We ran r²SCAN+rVV10 on the reaction S-S + HF → S-F + H-S of one molecule with one S-S bond in GeS2 (amorphous) (at one 2.05 Å bond picked for a low transition state and as typical, with the attacked S bonded to 1 S and 1 Ge, and the leaving S to 1 S and 1 Ge at an angle of 100° to the bond, in the product) (remark: a learned potential made the glass) and found that its Bader effective charge of the S being attacked is 0.20 e, its QTAIM charge of the leaving S atom is -0.27 e, its atoms-in-molecules (AIM) net charge of the molecule's fluorine is -0.65 e and its partial charge (Bader) on the transferred H is -0.01 e.